Calculated properties

r²SCAN run on tetragonal GaMo2 in I4/mmm finished: interband ε2 averaged over 800–2500 nm = 17
r²SCAN run on Mg2PtSn in P63/mmc (remark: metallic, and in good metals electrons carry most of the heat) finished: bulk modulus divided by modulus of rigidity = 2.27, compressional wave velocity = 4.39 km s⁻¹, vt = 2.31 km s⁻¹, average acoustic velocity = 2.58 km s⁻¹, Debye temperature TD = 286 K, minimum lattice thermal conductivity κ_min = 0.69 W m⁻¹ K⁻¹
r²SCAN run on monoclinic LaGeS3 in P21/c finished: bulk modulus divided by modulus of rigidity = 2.08, compressional wave velocity = 4.29 km s⁻¹, vt = 2.32 km s⁻¹, average acoustic velocity = 2.59 km s⁻¹, Debye temperature TD = 267 K, minimum lattice thermal conductivity κ_min = 0.60 W m⁻¹ K⁻¹
r²SCAN run on BaLa8Co4 in I4/m finished: absorptive part of the interband relative permittivity at 0.5 eV = 79, absorptive part of the interband relative permittivity at 0.75 eV = 56, absorptive part of the interband relative permittivity at 1 eV = 42, absorptive part of the interband relative permittivity at 1.25 eV = 30, absorptive part of the interband relative permittivity at 1.5 eV = 24, absorptive part of the interband relative permittivity at 2 eV = 19
r²SCAN run on USnO in P4/nmm finished: average Bader charge of U = 1.96 e, average Bader charge of Sn = -0.61 e, average Bader charge of O = -1.35 e
r²SCAN run on monoclinic Ta2MnTe4 in C2/m finished: elastic constant C46 = -2.7 GPa
r²SCAN run on trigonal SnLaTlBr6 in P-31c finished: bandgap (r2SCAN, SOC not included) = 3.11 eV
r²SCAN run on monoclinic Mo9Ta2 in C2/m finished: mean Bader atomic volume of tantalum = 15.1 Å³, mean Bader atomic volume of molybdenum = 16.2 Å³
r²SCAN run on TiCoGe in Pnma finished: mean Co spin magnetic moment including the spin polarization it induces = 0.84 Bohr magnetons
r²SCAN run on Fe15Pd in Pm-3m finished: Fe 3d orbital occupancy per atom = 6.8, band center ε_3d − EF of occupied Fe states = -2.39 eV, Pd 4d orbital occupancy per atom = 9.2, band center ε_4d − EF of occupied Pd states = -4.14 eV
r²SCAN+rVV10 run on trigonal Ce2BaSe3 in P-3m1 finished: electronic DOS at the Fermi energy = 0.64 per eV per atom
r²SCAN+rVV10 run on monoclinic InTlK2Cl4 in P2/m finished: atomic volume = 31.2 Å3/atom